amorphous InGaZnO4 of low density (5.24 g/cm³), O atom (bonded to 1 In, 1 Ga and 1 Zn; 3.54 Å from the defect) at an O vacancy holding one H (charge -1; as H on metal; the missing O was bonded to 2 Ga and 1 Zn; nearest metals Ga at 2.0 Å, Ga at 2.2 Å, In at 2.6 Å, Zn at 2.6 Å and Ga at 3.3 Å); DFT (r2SCAN) (remark: such values missed their lab check; a learned potential made the glass; it may ionize in a larger cell; metals trap two of the electrons, and in HSE06 such forms are almost never as stable as charge +1); quadrupole coupling C_Q of ¹⁷O 6.31 MHz; field-gradient asymmetry η 0.47